DFT (r2SCAN) predicts that an O atom (bonded to 1 In and 2 Ga; 2.85 Å from the defect) at an O vacancy holding two H (charge 0; as two H on metals; the missing O was bonded to 1 In, 1 Ga and 1 Zn; nearest metals Ga at 1.7 Å, Zn at 2.1 Å, In at 2.3 Å, Ga at 3.3 Å and Ga at 3.7 Å) in amorphous In-Ga-Zn-O (In:Ga:Zn = 1:4:1) (remark: not checked against measurements; a learned potential made the glass; with the core hole its sign may differ) has an initial-state O 1s core-level binding energy shift relative to the O average in the defect-free film of 0.04 eV and an initial-state O 1s core-level binding energy shift relative to the same atom in the defect-free structure of 0.27 eV.
DFT (r2SCAN) gives an O atom (bonded to 4 In; 2.47 Å from the defect) at interstitial H (charge +1; as a hydroxyl; nearest metals In at 2.4 Å, Zn at 2.5 Å, In at 2.6 Å, In at 2.7 Å and In at 3.0 Å) in amorphous In-Ga-Zn-O (In:Ga:Zn = 5:1:6) (remark: not checked against measurements; a learned potential made the glass; without the cell's charged background, about 0.2 eV higher per unit of positive charge; with the core hole its sign may differ) an initial-state O 1s core-level binding energy shift relative to the O average in the defect-free film of 0.28 eV and an initial-state O 1s core-level binding energy shift relative to the same atom in the defect-free structure of 0.07 eV.